First-principles data

Q: What does r2SCAN give for NaScS2 (P-3m1)?
A: The mass per unit volume is 2.695 g cm⁻³, the average nearest-neighbor distance ⟨d_NN⟩ is 2.671 Å, the unit-cell edge length a is 3.730 Å, the c-axis lattice parameter is 6.753 Å and the ⟨d_NN⟩ (Sc site, 6-fold coordination) is 2.600 Å.

Q: What does PBEsol give for Ag2GeSe2Te (Cmc21) (remark: without LO-TO splitting)?
A: The highest Γ-point phonon frequency is 275 1/cm.

Task: estimate the PBEsol result for SrCaY2Au4Zn4 (C2/m) ((001) plane strained biaxially by -2.4%) (remark: doubtful: the average over energy may be far from the value at the Fermi level itself, and can even change the other way).
Answer: density of states within about 0.4 eV of the Fermi energy 0.611 states/eV per atom

Q: What does AM05 give for TaTi5C4Si2 (P3m1) (remark: doubtful: it includes the strain energy of another functional's geometry)?
A: The formation energy per atom is -0.9 eV atom⁻¹.